DFT results

At the r2SCAN+SOC level, TiMoCN (P-6) shows a mean atomic volume of 10.8 Å3/atom.

According to PET-MAD-S 1.6 (machine-learned potential), In<sub>2</sub>Al<sub>2</sub>PSb<sub>3</sub> (P3m1) (remark: without LO-TO splitting) has a maximum zone-center phonon frequency (no LO-TO splitting) of 404 cm⁻¹.

According to r²SCAN, KMoCl<sub>6</sub> (R-3) has a formation enthalpy of -1.34 eV/atom.

According to GAM, Ga<sub>2</sub>AsSb (P3m1) (at p = 6 GPa) has a lowest optical phonon frequency at Γ (imaginary shown as negative) of 31.19 cm⁻¹.

At the HSE06 level, Rb<sub>2</sub>ZrI<sub>6</sub> (Fm-3m) shows a D<sub>calc</sub> of 4.176 g/cm^3, an average distance from each atom to its closest neighbor of 3.147 Å, a length of lattice vector a of 11.76 Å and a mean distance between the I site and its first-shell neighbors of 2.857 Å.

According to rVV10, Ir<sub>4</sub>SeS<sub>3</sub>F<sub>4</sub> (R3m) has a mean atomic volume of 16.8 Å3/atom.

According to PBEsol+DMFT, WRu<sub>4</sub>Al<sub>3</sub> (I4/mmm) has a max. long-lived d moment (PM state) of 0.000 μB, a largest instantaneous d-shell magnetic moment of 1.421 μB and a QP mass enhancement of 1.100.

At the SCAN level, Sc2PO (R-3m) shows a mean atomic volume of 14.6 Å3/atom.

At the PBEsol+D3(BJ) level, BaZnO<sub>2</sub> (P3<sub>1</sub>21) shows a mean clamped-ion dielectric constant of 4.245, a direction-averaged n(0) of 2.060 and a refractive index difference n<sub>e</sub> − n<sub>o</sub> of 0.014.

At the PBEsol level, InGaNAs (Pmn2<sub>1</sub>) (remark: without LO-TO splitting) shows a maximum zone-center phonon frequency (no LO-TO splitting) of 548 cm⁻¹.

According to HSE06, LaThN<sub>2</sub>I (P2<sub>1</sub>/m) (at p = 2 GPa) has a maximum distance from La to its first-shell neighbors of 2.487 Å and a volume strain ε<sub>V</sub> of -4.074 %.

At the LDA level, ClF (P2<sub>1</sub>/c) (at p = 4.5 GPa) shows a mean atomic volume of 13.9 Å3/atom.

At the rMS-RPBEl level, HfZrTi2As2 (I4mm) (at 5 GPa) shows a calculated band gap E<sub>g</sub> of 0.00 eV.

According to HSE06, TiPtZn (P4mm) has an average DOS within approximately ±0.2 eV of the Fermi level of 0.585 states/eV per atom.

At the r²SCAN level, K<sub>2</sub>MgSnS<sub>4</sub> (I-42m) (at the lattice parameters of K<sub>2</sub>MgGeS<sub>4</sub>) shows an average distance from each atom to its closest neighbor of 2.611 Å and an average distance from the Sn site to its 4 nearest neighbors of 2.404 Å.

At the r²SCAN level, KNaLiVSe<sub>4</sub> (I-4) (remark: doubtful) shows an ε(0) of 10.4.